## MnFeNi6 [#123], +2.4% (110) biaxial strain
PET-OMat-S (machine-learned potential) results
E(ε) − E(0): 14.03 meV/atom
mean in-plane normal stress in the tension-positive convention: 8.143 GPa

## La2Hf2O5Se2 [#139], external pressure of 4 GPa
PBEsol results
atomic volume: 17.5 Å3/atom

## SrPbZr2O6 [I-42m], +1.5% biaxial strain in the (001) plane
MACE-MPA-0 (machine-learned potential) results
lowest zone-center optical phonon frequency (negative if imaginary): -101.0 cm^-1

## Al2B2N3P [#25]
rVV10 results
atomic volume: 13.4 Å3/atom